pristine platinum (111) substrate, O atom (in C12H9Co2O6; bonded to C; O-C 1.17 Å; one of 4 alike) of reacted dicobalt hexacarbonyl tert-butylacetylene (split into C12H9Co2O6 (on Pt) and H (on Pt)), areal coverage of 0.94 per square nanometer
functional: RPBE ΔSCF on r2SCAN+rVV10 geometries
remark: not checked against measurements; other products may be lower
ΔE_B(O 1s) + Φ(adsorbate-free surface), relative to gaseous Co2(CO)6(HC≡CtBu), O bonded to C: -2.77 eV

monoclinic zirconium dioxide (space group P2_1/c), Zr-site Au (Au(Zr)), spin magnetic moments of 1 and 0 μB in charge states -2 and -3, respectively, metastable in charge state -3
functional: r²SCAN
remark: such energies were too low in their lab check
E_abs for electron photoemission to the conduction band from q = -3 (vertical): 2.55 eV

amorphous phase of In-Ga-Zn-O with 4:1:1 cation stoichiometry, O atom (bonded to 4 In; 2.75 Å from the defect) at an O vacancy holding two H (charge +2; as one H on metal and a hydroxyl; the missing O was bonded to 3 In and 1 Zn; nearest metals In at 2.1 Å, In at 2.3 Å, Zn at 2.3 Å, In at 2.6 Å and Ga at 3.3 Å)
functional: HSE06 on r2SCAN geometries
remark: such values missed their lab check; a learned potential made the glass
¹⁷O QCC (C_Q): 2.62 MHz

near-interface In_Si in the Si4O5N2/Si(001) system, 3.4 Å deep in Si, measured from interface 1
functional: HISS
remark: one site in one model; the same calculation in HSE06 missed its lab check
thermodynamic transition level ε(0/-1) relative to the Si valence band maximum: 0.23 eV

bare AlN(10-10), ordered monolayer of the thiol C4H10S (R-SH → RS* + H*, R = butyl, H* on a surface anion), 3.24 molecules per nm², 1 per cell
functional: rev-vdW-DF2
remark: this kind of calculation missed its lab check; such changes were mostly too negative
work function shift ΔΦ on coating (vacuum-level step, excluding band bending): -0.93 eV

orthorhombic dinickel silicide (Ni2Si) (space group Pnma), vacancy-mediated migration of Nb, at a Ni lattice site with a paired Ni vacancy, cell axes ordered b < a < c
functional: PBEsol on r2SCAN geometries
remark: not checked against measurements; activation energies built on it missed their lab check
E_m along [010]: 1.82 eV
upper bound on the 3D migration barrier: 2.01 eV
maximum saddle-point energy of the dopant-moving jumps, with the lowest dopant–vacancy pair as zero: 1.25 eV

Mn-doped 4H-SiC (P6₃mc, 1.3×10²¹ cm⁻³, 2.78% of Si sites substituted), neutral impurity under periodic boundary conditions, cubic-like (k) site surrounded by 4 C, site-symmetry group 3m, cell held at the undoped r2SCAN lattice, without spin-orbit coupling
functional: HSE06 on r2SCAN geometries
remark: not checked against measurements; another form is close in energy, and other methods may prefer it; one dopant per cell can't show mixed charge states
free carriers per dopant in the host bands: 0.00

the aqueous conversion of [Ce(C2H3O3)(H2O)7]²⁺ (dodecahedral, doublet, ligand bound by 1 carboxyl O, protonated at alcohol O) to [Ce(C2H3O3)(H2O)6]²⁺ (dodecahedral, doublet, ligand bound by 1 alcohol OH and 1 carboxyl O, protonated at coordinated alcohol O), balanced by liquid water; ligand, in any protonation state: glycolate
functional: ωB97M-V/SMD//B3LYP-D4 with no outer waters
remark: not checked against measurements
change in standard Gibbs free energy at 25 °C: -6.0 kJ mol⁻¹